Calculated properties

crystal & symmetry & system & functional & remark & result \\
\hline
cubic Ta$_{6}$GaSb & No. 200 & - & r2SCAN & - & CIELAB lightness L* 79; CIELAB a* (+ red, − green) 0.00; b* coordinate in CIELAB colour space 3; chroma in the CIE L*a*b* colour space 3 \\
orthorhombic Nb$_{2}$Pd$_{2}$Pt & No. 71 & - & r2SCAN & metallic, and in good metals electrons carry most of the heat & ratio of bulk modulus to shear modulus 2.51; compressional wave velocity 5.29 km s⁻¹; transverse sound velocity 2.70 km s⁻¹; average speed of sound 3.02 km s⁻¹; θ$_{Debye}$ 358 K; minimum lattice thermal conductivity 0.94 W m-1 K-1 \\
monoclinic RhAu$_{2}$Sn$_{4}$ & No. 12 & - & r2SCAN & - & bandwidth of hyperbolic dispersion 0.00 eV; interband ε$_{2}$ averaged over 800–2500 nm 46 \\
V3NiRu4 & I4/mmm & 99Ru Mössbauer spectrum & r2SCAN & - & Ru isomer shift relative to Ru metal 0.02 mm/s; quadrupolar coupling constant at the Ru nucleus 0.22 mm/s; electric field gradient V$_{zz}$ at Ru 2.84 ×10²¹ V/m²; asymmetry parameter η of the Ru EFG tensor 0.41 \\
monoclinic TlBrCl$_{4}$ & No. 15 & - & r2SCAN+rVV10 & - & mean Bader charge on thallium atoms 1.37 e; mean Bader charge on bromine atoms 0.20 e; mean Bader charge on chlorine atoms -0.39 e \\
monoclinic Ba$_{2}$CaAl$_{2}$P$_{4}$ & No. 12 & - & r2SCAN+rVV10 shifted to the HSE06 gap & - & zero-frequency electronic refractive index 2.88; clamped-ion dielectric permittivity ε(∞) 8.31; optical constant n at 589 nm 3.26; zero-frequency electronic birefringence Δn(0) 0.058; double refraction for 589 nm light 0.297; direct absorption edge (α = 1 μm⁻¹) 1.30 eV \\
Zr4MnNiP2 & Pm & - & r2SCAN & - & E$_{form}$ -0.95 eV atom⁻¹ \\
monoclinic Ba$_{2}$FeO$_{4}$ & No. 14 & - & r2SCAN+U & - & stiffness coefficient c$_{11}$ 101 GPa; stiffness coefficient c$_{12}$ 42.1 GPa; stiffness coefficient c$_{13}$ 44.1 GPa; stiffness coefficient c$_{22}$ 135 GPa; stiffness coefficient c$_{23}$ 50.5 GPa; stiffness coefficient c$_{33}$ 96.8 GPa \\